According to SevenNet-l3i5 (machine-learned potential), Pb5S2Se2Te (space group I-4m2) has a mean atomic volume of 41.0 Å³ per atom. At the DFT-r2SCAN level, V2CdF12 (space group I-42d) shows a largest local spin magnetic moment μ_spin of 0.000 μB.